Simulation summary

Crystal & Space group & Case & Functional & Result \\
\hline
ordered Zr$_{0.5}$Ti$_{0.5}$Si$_2$ & F222, #22 & Hf-for-Zr substitution, 25% Hf & PBE & lattice constant a 4.958 Å; lattice constant b 8.496 Å; lattice constant c 8.795 Å; mean distance from the doped site to its 10 nearest neighbours 2.761 Å; change in volume per atom -0.422 % \\
NbSTe & R3m & sheet, 4 layers & optB86b-vdW & density of states within about 0.2 eV of the Fermi level 1.013 states/eV per atom \\